First-principles data

Formula & System & Method & Remark & Result \\
\hline
Ir6/Cu(111) & lowest in energy among the heaped or upright isomers & r2SCAN+rVV10 & - & minimum Ir–Ir distance within the cluster 2.35 angstrom; d_min to surface Cu 2.43 angstrom; sum of the Bader charges of the cluster atoms -0.94 e; cluster net spin magnetic moment from Hirshfeld analysis 1.7 Bohr magnetons; adhesion energy from a single-point free-cluster reference at the supported geometry (positive if bound) 12.69 eV \\
a 6-atom Ir cluster on α-cristobalite SiO2(101) with 4.9 Cl per nm² & lowest heaped or upright form & r2SCAN+rVV10 & - & minimum Ir–Ir distance within the cluster 2.34 angstrom; d_min to surface Cl 2.41 angstrom; sum of the Bader charges of the cluster atoms -0.07 e; cluster net spin magnetic moment from Hirshfeld analysis 5.6 Bohr magnetons; adhesion energy from a single-point free-cluster reference at the supported geometry (positive if bound) 1.33 eV \\
Ir4/Ag(111) & lowest in energy among the heaped or upright isomers & r2SCAN+rVV10 & - & minimum Ir–Ir distance within the cluster 2.37 angstrom; d_min to surface Ag 2.66 angstrom; sum of the Bader charges of the cluster atoms -0.35 e; cluster net spin magnetic moment from Hirshfeld analysis 3.0 Bohr magnetons; adhesion energy from a single-point free-cluster reference at the supported geometry (positive if bound) 6.80 eV \\
a 6-atom Ir cluster on bare wurtzite ZnO(10-10) & lowest flat-lying form & r2SCAN+rVV10 & the flat form isn't level & minimum Ir–Ir distance within the cluster 2.30 angstrom; d_min to surface O 2.00 angstrom; sum of the Bader charges of the cluster atoms 0.07 e; cluster net spin magnetic moment from Hirshfeld analysis 0.1 Bohr magnetons; adhesion energy from a single-point free-cluster reference at the supported geometry (positive if bound) 7.98 eV \\
Ir5/Co(0001) & most stable of the structures adsorbed flat & RPBE & - & minimum Ir–Ir distance within the cluster 2.47 angstrom; d_min to surface Co 2.38 angstrom; sum of the Bader charges of the cluster atoms -1.34 e; cluster net spin magnetic moment from Hirshfeld analysis 3.9 Bohr magnetons; adhesion energy from a single-point free-cluster reference at the supported geometry (positive if bound) 12.23 eV \\
Ir2/Ru(0001) & most stable of the structures adsorbed flat & r2SCAN+rVV10 & - & minimum Ir–Ir distance within the cluster 2.51 angstrom; d_min to surface Ru 2.39 angstrom; sum of the Bader charges of the cluster atoms -0.59 e; cluster net spin magnetic moment from Hirshfeld analysis 0.0 Bohr magnetons; adhesion energy from a single-point free-cluster reference at the supported geometry (positive if bound) 9.21 eV \\
4-atom Ir cluster on TiN(111), with a full layer of O in the places of the next N, and H on one O in three & lowest in energy among the heaped or upright isomers & r2SCAN+rVV10 & an idealized termination & minimum Ir–Ir distance within the cluster 2.32 angstrom; d_min to surface O 2.06 angstrom; sum of the Bader charges of the cluster atoms 0.21 e; cluster net spin magnetic moment from Hirshfeld analysis 6.2 Bohr magnetons; adhesion energy from a single-point free-cluster reference at the supported geometry (positive if bound) 3.02 eV \\
Ir6/Mo(110) & most stable of the structures adsorbed flat & r2SCAN+rVV10 & - & minimum Ir–Ir distance within the cluster 2.73 angstrom; d_min to surface Mo 2.43 angstrom; sum of the Bader charges of the cluster atoms -4.47 e; cluster net spin magnetic moment from Hirshfeld analysis 0.0 Bohr magnetons; adhesion energy from a single-point free-cluster reference at the supported geometry (positive if bound) 34.09 eV \\
clean W-terminated WC(0001) surface with an adsorbed Ir_5 cluster & lowest in energy among the heaped or upright isomers & r2SCAN+rVV10 & - & minimum Ir–Ir distance within the cluster 2.52 angstrom; d_min to surface W 2.43 angstrom; sum of the Bader charges of the cluster atoms -2.74 e; cluster net spin magnetic moment from Hirshfeld analysis 1.3 Bohr magnetons; adhesion energy from a single-point free-cluster reference at the supported geometry (positive if bound) 20.97 eV \\
a 2-atom Ir cluster on Si(100)-(2×1), with one H on each dimer atom & lowest form found, including any reaction with the surface & r2SCAN+rVV10 & it reacts with the surface, and a lower structure may well be missing & minimum Ir–Ir distance within the cluster 2.58 angstrom; d_min to surface H 1.61 angstrom; cluster net spin magnetic moment from Hirshfeld analysis 0.0 Bohr magnetons; adhesion energy from a single-point free-cluster reference at the supported geometry (positive if bound) 8.60 eV \\
a 5-atom Ir cluster on Rh(111) & lowest flat-lying form & GGA-PBEsol & - & minimum Ir–Ir distance within the cluster 2.52 angstrom; d_min to surface Rh 2.52 angstrom; sum of the Bader charges of the cluster atoms -0.29 e; cluster net spin magnetic moment from Hirshfeld analysis 0.0 Bohr magnetons; adhesion energy from a single-point free-cluster reference at the supported geometry (positive if bound) 15.37 eV \\
adsorbed iridium cluster of 6 atoms on clean IrO2(110) & lowest in energy among the heaped or upright isomers & r2SCAN+rVV10 & the thin slab distorts & minimum Ir–Ir distance within the cluster 2.42 angstrom; d_min to surface O 1.94 angstrom; sum of the Bader charges of the cluster atoms 1.83 e; cluster net spin magnetic moment from Hirshfeld analysis 1.9 Bohr magnetons; adhesion energy from a single-point free-cluster reference at the supported geometry (positive if bound) 15.31 eV \\
Ir_6/α-Al2O3(0001) (clean surface) & lowest in energy among the heaped or upright isomers & r2SCAN+rVV10 & - & minimum Ir–Ir distance within the cluster 2.36 angstrom; d_min to surface O 2.08 angstrom; sum of the Bader charges of the cluster atoms -0.63 e; cluster net spin magnetic moment from Hirshfeld analysis 3.9 Bohr magnetons; adhesion energy from a single-point free-cluster reference at the supported geometry (positive if bound) 8.23 eV \\
Ir_n (n = 2) on O-precovered W(110) (½ ML O in threefold hollows, 2×1 periodicity) & lowest-energy isomer located, incl. any surface reaction & r2SCAN+rVV10 & it reacts with the surface, and a lower structure may well be missing & minimum Ir–Ir distance within the cluster 2.78 angstrom; d_min to surface W 2.39 angstrom; sum of the Bader charges of the cluster atoms -1.23 e; cluster net spin magnetic moment from Hirshfeld analysis 0.0 Bohr magnetons; adhesion energy from a single-point free-cluster reference at the supported geometry (positive if bound) 9.92 eV \\
Ir_2 on single-layer MoTe2 & most stable of the structures adsorbed flat & r2SCAN+rVV10 & - & minimum Ir–Ir distance within the cluster 2.50 angstrom; d_min to surface Te 2.48 angstrom; sum of the Bader charges of the cluster atoms -0.73 e; cluster net spin magnetic moment from Hirshfeld analysis 0.1 Bohr magnetons; adhesion energy from a single-point free-cluster reference at the supported geometry (positive if bound) 3.75 eV \\
3-atom Ir cluster on hydroxylated monoclinic HfO2(-111), with 2.3 terminal OH and 2.3 bridging OH per nm² & lowest-energy isomer located, incl. any surface reaction & r2SCAN+rVV10 & may include a change of the surface itself; it reacts with the surface, and a lower structure may well be missing & minimum Ir–Ir distance within the cluster 2.42 angstrom; d_min to surface O 1.86 angstrom; sum of the Bader charges of the cluster atoms -0.27 e; cluster net spin magnetic moment from Hirshfeld analysis 2.5 Bohr magnetons; adhesion energy from a single-point free-cluster reference at the supported geometry (positive if bound) 6.29 eV \\